Relaxed structures from a DFT study of interstitial H near the interface of nitrided SiO2 on the polar faces of 4H-SiC

They can include metastable forms and reference structures, such as a clean host or a free molecule. Learned potentials proposed many of the starting structures, and made any amorphous part.

A periodic cell (C83H4N13O62Si122, charge +1), relaxed in r2SCAN:
284
Lattice="11.0972 0 0 -0.4268 11.089 0 -0.4669 -0.38 26.8402" pbc="T T T"
C 7.986 0.706 0.536
C 2.027 2.064 0.708
C 6.341 6.516 0.748
C 3.285 7.292 0.686
C 0.211 7.949 0.669
C 10.131 2.946 0.786
N 5.007 1.381 0.924
C 1.216 5.063 0.858
N 8.375 8.789 0.876
N 5.405 9.569 0.86
N 2.452 10.254 0.94
N 10.545 10.975 0.886
N 7.094 3.609 0.973
N 4.193 4.288 0.972
N 9.249 5.826 1.004
Si 7.102 10.011 1.228
Si 1.58 0.33 1.346
Si 9.732 1.144 1.282
Si 6.682 1.904 1.343
Si 5.026 7.854 1.266
Si 1.995 8.554 1.321
Si 10.051 9.288 1.26
Si 3.757 2.592 1.353
Si 0.765 3.337 1.413
Si 8.777 4.138 1.419
Si 5.841 4.779 1.429
Si 2.944 5.519 1.418
Si 8.048 7.077 1.391
Si 4.14 10.762 1.351
Si -0.158 6.253 1.454
C 1.58 0.382 3.244
C 9.692 1.139 3.197
C 6.713 1.856 3.245
C 4.992 7.775 3.192
C 1.991 8.502 3.226
C 10.137 9.233 3.185
C 7.133 10.027 3.175
C 4.143 10.734 3.245
C 3.714 2.595 3.256
C 0.747 3.342 3.285
C 8.833 4.091 3.293
C 5.855 4.829 3.3
C 2.881 5.569 3.289
C -0.121 6.293 3.311
C 7.979 7.059 3.273
Si 6.695 8.294 3.841
Si 8.861 10.479 3.753
Si 6.274 0.137 3.864
Si 3.29 0.874 3.884
Si 0.309 1.615 3.868
Si 8.412 2.359 3.876
Si 5.427 3.091 3.894
Si 2.456 3.835 3.905
Si 10.549 4.567 3.914
Si 7.556 5.328 3.914
Si 4.581 6.064 3.898
Si 1.59 6.791 3.901
Si 9.688 7.54 3.891
Si 3.707 9.007 3.856
Si 0.723 9.744 3.859
H 8.384 0.12 5.624
C 8.826 10.523 5.7
C 6.28 0.126 5.786
C 3.293 0.877 5.782
C 0.331 1.632 5.767
C 8.425 2.349 5.785
C 5.436 3.091 5.786
C 2.454 3.844 5.792
C 10.547 4.582 5.797
C 7.555 5.323 5.798
C 4.574 6.059 5.789
C 1.581 6.799 5.794
C 9.672 7.56 5.786
C 6.678 8.254 5.761
C 3.698 9.008 5.77
C 0.698 9.754 5.767
Si 1.59 0.381 6.401
Si 9.767 1.201 6.43
Si 6.704 1.867 6.427
Si 3.728 2.606 6.412
Si 0.749 3.364 6.409
Si 8.834 4.096 6.409
Si 5.849 4.824 6.422
Si 2.871 5.569 6.415
Si -0.131 6.316 6.411
Si 7.973 7.038 6.422
Si 4.966 7.771 6.42
Si 1.994 8.518 6.422
Si 10.12 9.248 6.436
Si 4.126 10.73 6.416
Si 7.017 9.91 6.468
C 1.582 0.374 8.279
C 9.695 1.112 8.28
C 6.705 1.867 8.308
C 3.731 2.609 8.289
C 0.735 3.348 8.288
C 8.825 4.095 8.279
C 5.844 4.825 8.309
C 2.873 5.569 8.293
C -0.14 6.319 8.286
C 7.975 7.048 8.311
C 4.984 7.781 8.31
C 1.997 8.521 8.319
C 10.104 9.276 8.305
C 7.121 9.991 8.316
C 4.135 10.732 8.311
Si -0.111 -0.095 8.949
Si 7.982 0.64 8.94
Si 4.992 1.373 8.947
Si 2.034 2.089 8.894
Si 10.096 2.857 8.881
Si 7.128 3.601 8.944
Si 1.161 5.106 8.897
Si 9.264 5.811 8.941
Si 4.14 4.334 8.953
Si 6.265 6.549 8.951
Si 3.279 7.284 8.963
Si 0.288 8.027 8.958
Si 8.407 8.767 8.957
Si 5.4 9.495 8.966
Si 2.425 10.243 8.962
C 10.084 2.844 10.723
C -0.111 -0.09 10.845
C 7.987 0.639 10.831
C 4.989 1.373 10.837
C 2.041 2.077 10.752
C 7.135 3.604 10.834
C 1.161 5.116 10.755
C 9.267 5.808 10.838
C 6.27 6.552 10.843
C 8.411 8.785 10.84
C 4.143 4.336 10.859
C 3.274 7.279 10.866
C 0.273 8.027 10.861
C 5.409 9.491 10.854
C 2.42 10.238 10.869
Si 0.731 3.344 11.165
Si 9.707 1.152 11.449
Si 1.588 0.404 11.516
Si 6.696 1.881 11.451
Si 3.701 2.609 11.473
Si 8.862 4.072 11.452
Si 5.861 4.829 11.49
Si 2.841 5.548 11.501
Si -0.125 6.284 11.501
Si 7.985 7.052 11.45
Si 4.98 7.756 11.506
Si 1.98 8.504 11.498
Si 10.115 9.289 11.49
Si 7.116 10.006 11.468
Si 4.135 10.736 11.476
C 0.731 3.337 12.887
C 9.723 1.179 13.342
C 6.682 1.891 13.317
C 7.994 7.066 13.31
C 7.107 10.017 13.349
C 3.686 2.619 13.379
C 8.898 4.058 13.367
C 5.901 4.84 13.4
C 2.822 5.512 13.435
C 4.964 7.731 13.423
C 1.964 8.495 13.378
C 10.109 9.321 13.394
C 4.134 10.721 13.361
C 1.589 0.425 13.501
C -0.131 6.262 13.45
Si 0.356 1.847 13.913
Si 8.403 2.366 13.939
Si 2.211 3.744 13.904
Si -0.377 4.392 13.917
Si 7.658 5.339 13.938
Si 3.68 8.992 13.941
Si 6.252 0.169 13.96
Si 3.332 0.897 14.02
Si 5.42 3.136 14.003
Si 9.673 7.592 13.971
Si 6.695 8.271 13.984
Si 8.801 10.562 13.958
Si 4.548 5.971 14.068
Si 1.565 6.742 14.095
Si 0.715 9.752 14.085
C 0.732 3.308 15.209
H 6.706 8.267 15.464
O 3.637 0.978 15.643
O 8.387 2.199 15.576
O 7.95 5.463 15.55
O 3.483 8.955 15.562
O 8.552 10.747 15.591
N 6.299 0.418 15.701
O 4.55 5.689 15.705
N 9.499 7.789 15.679
N 5.375 3.113 15.76
N 0.733 9.439 15.829
N 1.633 6.808 15.87
Si 7.921 0.762 16.21
Si 5.056 1.474 16.309
H 0.717 3.281 16.298
Si 2.133 8.45 16.31
Si 8.986 6.331 16.445
Si 5.012 4.506 16.746
O 10.36 5.456 16.7
Si -0.626 8.789 16.712
Si 0.612 6.266 17.187
O 6.128 5.18 17.719
O 0.029 7.695 17.731
O 7.915 0.875 17.787
O 3.913 3.941 17.838
O 8.227 6.781 17.767
O 2.595 8.433 17.834
O 9.753 9.702 17.837
O 4.906 1.528 17.923
Si 6.876 6.356 18.536
O 1.163 5.663 18.608
O 5.957 7.681 18.697
O 0.285 0.657 18.833
Si 3.995 2.602 18.765
O 2.515 2 18.981
Si 10.01 10.48 19.228
Si 7.62 0.392 19.293
O 6.029 10.346 19.338
Si 2.471 8.862 19.373
O 2.079 10.43 19.384
Si 1.724 0.748 19.58
O 9.005 -0.23 19.806
Si 5.537 8.841 19.751
O 7.437 5.813 19.944
Si 0.687 6.38 20.028
O 3.948 8.78 20.009
O 10.147 6.22 20.12
O 1.432 7.841 20.1
O 7.408 1.743 20.15
O 4.632 2.827 20.224
O -0.377 9.809 20.562
Si 8.809 5.526 20.756
O 8.931 3.899 20.876
O 1.414 0.866 21.182
O 6.23 8.444 21.151
Si 7.922 2.716 21.351
O 1.204 5.648 21.386
Si 5.132 2.624 21.744
Si 0.209 10.67 21.83
O 6.552 3.388 21.922
O 5.431 1.076 22.148
O 8.576 6.151 22.221
O 7.586 10.432 22.164
O 8.659 1.84 22.505
Si 6.601 9.208 22.508
O 10.526 0.034 22.781
O 3.987 3.125 22.755
O 1.262 9.899 22.797
Si 8.972 0.328 22.998
Si 1.302 5.783 22.987
O 5.301 9.81 23.253
O 2.359 6.92 23.438
Si 5.272 0.241 23.524
Si 7.728 6.62 23.49
O 7.332 8.172 23.466
O 1.83 4.376 23.555
O 6.396 5.712 23.663
O -0.093 6.136 23.718
O 3.713 0.23 23.871
Si 3.186 3.666 24.036
Si 2.034 10.355 24.152
O 8.624 0.017 24.571
O 4.593 7.322 24.717
O 6.132 0.874 24.771
O 4.199 4.684 24.786
Si 5.298 5.863 24.825
O 8.636 6.537 24.809
Si 2.993 7.526 24.785
O 2.57 9.059 24.935
O 1.504 0.128 25.127
O 2.652 2.538 25.07
Si 10.129 6.056 25.073
O -0.055 2.159 25.2
O 8.263 2.379 25.345
Si 7.595 0.875 25.493
O 9.988 4.475 25.454
Si 1.424 1.654 25.665
Si 9.734 2.918 25.801
O 2.518 6.702 26.116
O -0.279 7.144 26.106
O 6.139 5.853 26.205
H 0.793 4.692 26.608

A periodic cell (C83H4N13O62Si122, charge -1), relaxed in r2SCAN:
284
Lattice="11.0972 0 0 -0.4268 11.089 0 -0.4669 -0.38 26.8402" pbc="T T T"
C 7.987 0.702 0.54
C 2.023 2.059 0.719
C 3.287 7.288 0.707
C 0.211 7.948 0.706
C 10.13 2.946 0.79
C 6.341 6.522 0.765
N 5.395 9.562 0.847
N 4.994 1.376 0.905
C 1.215 5.059 0.871
N 8.386 8.775 0.869
N 2.45 10.246 0.947
N 10.554 10.962 0.881
N 7.097 3.62 0.951
N 4.193 4.285 0.976
N 9.254 5.821 1.012
Si 7.101 9.986 1.245
Si 9.747 1.135 1.299
Si 6.668 1.915 1.34
Si 5.026 7.858 1.292
Si 1.993 8.552 1.348
Si 10.046 9.29 1.319
Si 1.577 0.317 1.369
Si 3.757 2.586 1.369
Si 0.76 3.333 1.434
Si 5.846 4.779 1.44
Si 2.944 5.514 1.435
Si 8.056 7.076 1.411
Si 4.144 10.758 1.379
Si 8.775 4.129 1.453
Si -0.159 6.25 1.482
C 7.114 9.972 3.132
C 9.739 1.151 3.165
C 6.667 1.896 3.197
C 4.986 7.772 3.207
C 1.993 8.5 3.242
C 10.107 9.258 3.227
C 1.59 0.377 3.257
C 3.703 2.595 3.264
C 0.747 3.341 3.3
C 8.822 4.057 3.315
C 5.853 4.837 3.306
C 2.881 5.565 3.302
C -0.123 6.287 3.33
C 7.982 7.045 3.286
C 4.171 10.742 3.263
Si 6.699 8.289 3.847
Si 6.376 0.167 3.897
Si 3.305 0.861 3.891
Si 0.309 1.606 3.874
Si 8.382 2.246 3.912
Si 5.42 3.096 3.887
Si 2.449 3.831 3.915
Si 10.53 4.552 3.925
Si 7.566 5.312 3.922
Si 4.582 6.067 3.907
Si 1.588 6.789 3.912
Si 9.687 7.555 3.906
Si 3.718 9.024 3.866
Si 0.705 9.741 3.874
Si 8.755 10.566 3.873
H 7.995 0.623 4.468
C 6.261 0.134 5.81
C 3.289 0.874 5.794
C 0.301 1.607 5.779
C 8.417 2.369 5.815
C 5.431 3.096 5.789
C 2.447 3.836 5.804
C 10.55 4.57 5.811
C 7.557 5.327 5.811
C 4.58 6.065 5.799
C 1.588 6.791 5.807
C 9.69 7.535 5.801
C 6.696 8.283 5.771
C 3.711 9.004 5.782
C 0.73 9.736 5.781
C 8.851 10.466 5.79
Si 1.581 0.372 6.395
Si 9.689 1.11 6.401
Si 6.708 1.86 6.42
Si 3.729 2.6 6.408
Si 0.734 3.333 6.406
Si 8.834 4.09 6.414
Si 5.853 4.824 6.417
Si 2.876 5.564 6.415
Si -0.128 6.303 6.41
Si 7.978 7.052 6.414
Si 4.997 7.787 6.414
Si 2.01 8.515 6.42
Si 10.124 9.253 6.419
Si 7.13 10.001 6.412
Si 4.137 10.73 6.418
C 1.585 0.367 8.286
C 9.693 1.107 8.289
C 6.705 1.866 8.32
C 3.733 2.605 8.296
C 0.737 3.338 8.297
C 8.83 4.096 8.295
C 5.849 4.824 8.316
C 2.879 5.564 8.302
C -0.131 6.31 8.296
C 7.982 7.048 8.318
C 4.994 7.78 8.316
C 2.007 8.512 8.329
C 10.125 9.258 8.322
C 7.127 9.994 8.316
C 4.136 10.728 8.325
Si -0.115 -0.104 8.938
Si 7.987 0.631 8.937
Si 4.997 1.368 8.943
Si 2.035 2.081 8.889
Si 10.094 2.841 8.873
Si 7.132 3.596 8.939
Si 4.146 4.328 8.948
Si 1.164 5.096 8.893
Si 9.269 5.81 8.937
Si 6.274 6.55 8.944
Si 8.414 8.774 8.944
Si 3.29 7.282 8.957
Si 0.295 8.022 8.957
Si 5.42 9.498 8.95
Si 2.429 10.237 8.958
C 10.088 2.84 10.728
C 7.989 0.637 10.842
C 4.992 1.369 10.845
C 2.045 2.071 10.758
C 7.139 3.602 10.841
C 1.166 5.109 10.761
C 9.273 5.806 10.846
C 6.276 6.548 10.848
C 8.416 8.782 10.846
C -0.108 -0.094 10.851
C 4.148 4.331 10.865
C 3.281 7.274 10.872
C 0.282 8.02 10.873
C 5.414 9.487 10.858
C 2.423 10.231 10.878
Si 0.733 3.337 11.161
Si 9.71 1.147 11.443
Si 6.701 1.876 11.448
Si 8.866 4.069 11.444
Si 7.991 7.052 11.445
Si 1.591 0.398 11.508
Si 3.705 2.603 11.469
Si 5.866 4.826 11.484
Si 2.846 5.544 11.495
Si -0.119 6.28 11.495
Si 4.987 7.755 11.499
Si 1.986 8.498 11.496
Si 10.12 9.284 11.483
Si 7.121 10.003 11.462
Si 4.14 10.729 11.47
C 0.736 3.332 12.889
C 9.727 1.175 13.348
C 6.685 1.888 13.322
C 7.999 7.062 13.315
C 3.69 2.615 13.384
C 8.902 4.055 13.37
C 5.905 4.836 13.405
C 2.826 5.508 13.441
C 4.97 7.727 13.427
C 1.97 8.489 13.387
C 10.114 9.316 13.399
C 7.112 10.013 13.355
C 4.138 10.716 13.366
C 1.593 0.421 13.508
C -0.127 6.257 13.457
Si 0.359 1.843 13.912
Si 8.408 2.364 13.935
Si 2.215 3.74 13.902
Si -0.373 4.387 13.912
Si 7.663 5.335 13.936
Si 3.686 8.988 13.942
Si 6.256 0.164 13.956
Si 3.335 0.892 14.019
Si 5.424 3.132 13.998
Si 9.678 7.587 13.967
Si 6.7 8.268 13.983
Si 8.806 10.558 13.956
Si 4.553 5.968 14.064
Si 1.568 6.737 14.094
Si 0.72 9.749 14.082
C 0.736 3.305 15.21
H 6.712 8.26 15.465
O 3.64 0.975 15.648
O 8.39 2.198 15.579
O 7.952 5.458 15.555
O 3.491 8.948 15.569
O 8.557 10.744 15.595
N 6.302 0.414 15.704
O 4.554 5.689 15.71
N 9.508 7.783 15.683
N 5.379 3.11 15.764
N 0.739 9.437 15.835
N 1.633 6.802 15.878
Si 7.925 0.76 16.203
Si 5.06 1.471 16.305
H 0.72 3.281 16.3
Si 2.136 8.445 16.306
Si 8.987 6.329 16.444
Si 5.014 4.502 16.74
O 10.357 5.453 16.723
Si -0.62 8.784 16.711
Si 0.612 6.266 17.193
O 6.125 5.176 17.726
O 0.031 7.695 17.741
O 7.92 0.877 17.783
O 3.916 3.941 17.84
O 8.223 6.784 17.766
O 2.595 8.429 17.835
O 9.756 9.698 17.838
O 4.91 1.526 17.924
Si 6.874 6.357 18.533
O 1.161 5.666 18.622
O 5.951 7.682 18.695
O 0.282 0.659 18.827
Si 3.997 2.599 18.762
O 2.514 1.998 18.969
Si 10.01 10.481 19.225
Si 7.62 0.394 19.286
O 6.029 10.347 19.329
Si 2.468 8.863 19.37
O 2.076 10.432 19.38
Si 1.721 0.75 19.574
Si 5.536 8.844 19.75
O 9.004 -0.229 19.799
O 7.432 5.821 19.945
Si 0.681 6.385 20.039
O 3.947 8.786 20.006
O 7.404 1.746 20.141
O 10.138 6.225 20.122
O 1.431 7.846 20.104
O 4.621 2.82 20.226
O -0.375 9.818 20.561
Si 8.802 5.53 20.762
O 8.922 3.9 20.866
O 6.232 8.45 21.146
O 1.411 0.877 21.172
Si 7.913 2.717 21.348
O 1.187 5.66 21.4
Si 5.122 2.625 21.75
Si 0.207 10.683 21.834
O 6.542 3.395 21.908
O 5.436 1.081 22.15
O 8.57 6.146 22.226
O 7.592 10.431 22.155
O 8.648 1.84 22.495
Si 6.604 9.211 22.508
O 10.518 0.051 22.771
O 3.976 3.127 22.754
O 1.263 9.915 22.793
Si 8.963 0.332 23.007
Si 1.287 5.792 23.009
O 5.303 9.816 23.242
O 2.339 6.934 23.446
Si 5.279 0.247 23.534
Si 7.729 6.615 23.505
O 7.336 8.17 23.455
O 1.829 4.382 23.552
O 6.397 5.71 23.668
O -0.106 6.139 23.736
O 3.716 0.237 23.855
Si 3.18 3.668 24.047
Si 2.035 10.369 24.157
O 8.613 0.005 24.566
O 4.587 7.324 24.669
O 6.143 0.876 24.767
O 4.2 4.686 24.778
Si 5.295 5.871 24.833
O 8.636 6.545 24.816
Si 2.992 7.533 24.794
O 2.578 9.07 24.922
O 1.501 0.141 25.114
O 2.645 2.536 25.067
Si 10.126 6.059 25.109
O -0.053 2.168 25.202
O 8.276 2.363 25.333
O 9.979 4.473 25.445
Si 7.601 0.866 25.523
Si 1.418 1.657 25.691
Si 9.733 2.917 25.824
O 2.534 6.711 26.121
O -0.285 7.149 26.127
O 6.125 5.886 26.207
H 0.792 4.688 26.621

A periodic cell (C83H4N13O62Si122, net moment 1 μB), relaxed in r2SCAN:
284
Lattice="11.0972 0 0 -0.4268 11.089 0 -0.4669 -0.38 26.8402" pbc="T T T"
C 7.985 0.704 0.537
C 2.024 2.061 0.714
C 3.286 7.29 0.696
C 0.209 7.949 0.688
C 10.129 2.945 0.791
C 6.34 6.519 0.757
N 5 1.379 0.916
C 1.214 5.06 0.865
N 8.377 8.786 0.88
N 5.401 9.567 0.859
N 2.449 10.251 0.942
N 10.545 10.97 0.89
N 7.094 3.614 0.964
N 4.192 4.286 0.974
N 9.25 5.826 1.007
Si 7.102 10.004 1.238
Si 9.734 1.138 1.295
Si 6.675 1.908 1.337
Si 5.026 7.855 1.281
Si 1.993 8.552 1.335
Si 10.047 9.29 1.296
Si 1.576 0.325 1.36
Si 3.755 2.59 1.362
Si 0.762 3.334 1.425
Si 8.776 4.137 1.431
Si 5.841 4.78 1.436
Si 2.943 5.517 1.428
Si 8.049 7.078 1.404
Si 4.137 10.76 1.361
Si -0.159 6.252 1.468
C 9.705 1.142 3.19
C 6.691 1.875 3.22
C 4.99 7.775 3.2
C 1.992 8.499 3.232
C 10.125 9.241 3.21
C 7.123 10.008 3.16
C 4.143 10.735 3.249
C 1.58 0.379 3.251
C 3.708 2.594 3.26
C 0.745 3.338 3.293
C 8.83 4.087 3.3
C 5.854 4.833 3.303
C 2.881 5.566 3.296
C -0.12 6.289 3.319
C 7.981 7.056 3.28
Si 8.826 10.499 3.843
Si 6.29 0.147 3.875
Si 3.289 0.87 3.892
Si 0.305 1.608 3.882
Si 8.402 2.338 3.887
Si 5.42 3.096 3.897
Si 2.451 3.832 3.914
Si 10.544 4.562 3.923
Si 7.557 5.328 3.922
Si 4.581 6.066 3.906
Si 1.59 6.789 3.909
Si 9.69 7.542 3.906
Si 6.697 8.294 3.857
Si 3.71 9.01 3.864
Si 0.72 9.74 3.874
H 7.983 0.616 4.56
C 6.268 0.138 5.794
C 3.289 0.875 5.789
C 0.301 1.61 5.778
C 8.413 2.36 5.797
C 5.43 3.097 5.789
C 2.447 3.837 5.799
C 10.549 4.572 5.804
C 7.557 5.328 5.805
C 4.579 6.066 5.795
C 1.588 6.793 5.801
C 9.689 7.538 5.795
C 6.694 8.284 5.771
C 3.71 9.005 5.775
C 0.728 9.738 5.775
C 8.842 10.476 5.768
Si 1.581 0.372 6.399
Si 9.695 1.114 6.405
Si 6.702 1.866 6.426
Si 3.726 2.602 6.412
Si 0.736 3.338 6.41
Si 8.835 4.094 6.412
Si 5.851 4.827 6.422
Si 2.876 5.565 6.417
Si -0.127 6.306 6.412
Si 7.979 7.053 6.419
Si 4.994 7.786 6.418
Si 2.008 8.514 6.423
Si 10.124 9.254 6.416
Si 7.127 9.996 6.417
Si 4.133 10.729 6.417
C 1.584 0.368 8.283
C 9.691 1.108 8.282
C 6.705 1.867 8.314
C 3.733 2.606 8.293
C 0.736 3.34 8.292
C 8.828 4.094 8.286
C 5.848 4.825 8.313
C 2.878 5.565 8.298
C -0.132 6.312 8.291
C 7.981 7.049 8.314
C 4.993 7.781 8.312
C 2.006 8.514 8.324
C 10.121 9.262 8.312
C 7.127 9.997 8.309
C 4.138 10.73 8.316
Si -0.115 -0.102 8.94
Si 7.986 0.633 8.94
Si 4.996 1.37 8.945
Si 2.034 2.083 8.892
Si 10.094 2.843 8.874
Si 7.131 3.598 8.942
Si 1.164 5.098 8.895
Si 9.268 5.81 8.938
Si 6.272 6.55 8.948
Si 8.413 8.775 8.946
Si 4.144 4.33 8.951
Si 3.288 7.282 8.96
Si 0.293 8.024 8.957
Si 5.419 9.498 8.952
Si 2.429 10.238 8.959
C 10.087 2.841 10.724
C -0.108 -0.093 10.847
C 7.988 0.638 10.838
C 4.992 1.37 10.841
C 2.044 2.073 10.755
C 7.138 3.602 10.837
C 1.166 5.11 10.758
C 9.272 5.806 10.841
C 6.275 6.55 10.845
C 8.415 8.784 10.841
C 4.147 4.332 10.862
C 3.28 7.275 10.869
C 0.28 8.022 10.867
C 5.414 9.489 10.853
C 2.423 10.233 10.872
Si 0.733 3.339 11.162
Si 9.71 1.148 11.445
Si 6.7 1.877 11.45
Si 8.866 4.069 11.447
Si 7.99 7.052 11.446
Si 1.59 0.399 11.51
Si 3.704 2.605 11.47
Si 5.865 4.827 11.486
Si 2.845 5.545 11.498
Si -0.12 6.281 11.497
Si 4.986 7.756 11.501
Si 1.985 8.5 11.496
Si 10.119 9.285 11.485
Si 7.12 10.004 11.464
Si 4.14 10.731 11.471
C 0.735 3.333 12.887
C 9.726 1.176 13.345
C 6.685 1.889 13.32
C 7.998 7.063 13.312
C 3.689 2.616 13.381
C 8.902 4.056 13.368
C 5.904 4.837 13.402
C 2.826 5.509 13.438
C 4.969 7.728 13.425
C 1.968 8.491 13.383
C 10.113 9.318 13.396
C 7.111 10.014 13.352
C 4.137 10.718 13.363
C 1.593 0.422 13.504
C -0.127 6.258 13.454
Si 0.359 1.844 13.912
Si 8.407 2.364 13.937
Si 2.214 3.741 13.902
Si -0.373 4.388 13.914
Si 7.663 5.336 13.936
Si 3.685 8.989 13.941
Si 6.256 0.165 13.958
Si 3.335 0.893 14.019
Si 5.423 3.133 14
Si 9.677 7.589 13.968
Si 6.699 8.269 13.983
Si 8.805 10.559 13.956
Si 4.553 5.969 14.065
Si 1.568 6.738 14.094
Si 0.718 9.75 14.082
C 0.736 3.305 15.209
H 6.711 8.262 15.464
O 3.639 0.975 15.645
O 8.39 2.197 15.578
O 7.952 5.459 15.552
O 3.489 8.951 15.566
O 8.556 10.744 15.593
N 6.302 0.415 15.703
O 4.554 5.689 15.708
N 9.505 7.784 15.681
N 5.378 3.11 15.762
N 0.737 9.437 15.832
N 1.635 6.804 15.874
Si 7.925 0.76 16.206
Si 5.059 1.471 16.306
H 0.721 3.28 16.298
Si 2.135 8.447 16.307
Si 8.988 6.328 16.444
Si 5.014 4.503 16.742
O 10.36 5.453 16.712
Si -0.622 8.785 16.711
Si 0.613 6.265 17.189
O 6.127 5.176 17.724
O 0.031 7.694 17.737
O 7.919 0.874 17.785
O 3.915 3.94 17.839
O 8.227 6.779 17.767
O 2.595 8.432 17.834
O 9.754 9.697 17.838
O 4.909 1.526 17.924
Si 6.877 6.354 18.534
O 1.164 5.664 18.615
O 5.956 7.68 18.696
O 0.287 0.655 18.829
Si 3.998 2.6 18.763
O 2.516 1.998 18.978
Si 10.011 10.479 19.226
Si 7.623 0.392 19.289
O 6.032 10.344 19.335
Si 2.471 8.861 19.372
O 2.081 10.43 19.388
Si 1.724 0.747 19.578
Si 5.539 8.84 19.75
O 9.008 -0.227 19.804
O 7.435 5.816 19.945
Si 0.684 6.382 20.032
O 3.95 8.78 20.008
O 7.407 1.743 20.146
O 10.143 6.222 20.122
O 1.434 7.842 20.104
O 4.628 2.823 20.225
O -0.376 9.811 20.561
Si 8.806 5.527 20.758
O 8.928 3.899 20.871
O 6.232 8.444 21.148
O 1.411 0.871 21.178
Si 7.919 2.715 21.349
O 1.194 5.653 21.393
Si 5.128 2.623 21.746
Si 0.208 10.674 21.831
O 6.549 3.389 21.916
O 5.434 1.076 22.148
O 8.574 6.146 22.224
O 7.589 10.429 22.16
O 8.655 1.838 22.499
Si 6.603 9.207 22.507
O 10.523 0.038 22.777
O 3.984 3.123 22.756
O 1.263 9.905 22.794
Si 8.968 0.328 23.001
Si 1.294 5.785 22.997
O 5.303 9.811 23.247
O 2.349 6.925 23.442
Si 5.276 0.241 23.527
Si 7.729 6.616 23.496
O 7.335 8.169 23.461
O 1.83 4.377 23.552
O 6.397 5.709 23.666
O -0.099 6.134 23.73
O 3.715 0.231 23.864
Si 3.184 3.665 24.041
Si 2.035 10.36 24.154
O 8.619 0.011 24.568
O 4.59 7.322 24.693
O 6.137 0.873 24.768
O 4.199 4.684 24.782
Si 5.296 5.866 24.829
O 8.636 6.538 24.812
Si 2.992 7.528 24.789
O 2.574 9.063 24.929
O 1.503 0.134 25.121
O 2.648 2.536 25.069
Si 10.127 6.056 25.093
O -0.055 2.161 25.203
O 8.269 2.37 25.34
Si 7.598 0.869 25.505
O 9.983 4.472 25.454
Si 1.422 1.654 25.678
Si 9.733 2.915 25.814
O 2.527 6.705 26.118
O -0.285 7.147 26.118
O 6.131 5.869 26.207
H 0.792 4.688 26.615
